Simulation summary

LAK on r2SCAN geometries run on gallium zinc oxide (amorphous, 1 Ga per 2 Zn), O atom (bonded to 2 Ga and 2 Zn; to 1 Ga and 2 Zn without the defect; 2.44 Å from the defect) at interstitial H (charge -1; as H on metal; nearest metals Ga at 1.6 Å, Zn at 1.8 Å, Zn at 2.8 Å, Ga at 2.9 Å and Ga at 2.9 Å) (remark: such values missed their lab check; a learned potential made the glass; usually not the lowest form at this charge) finished: C_Q (e²qQ/h) of ¹⁷O = 3.15 MHz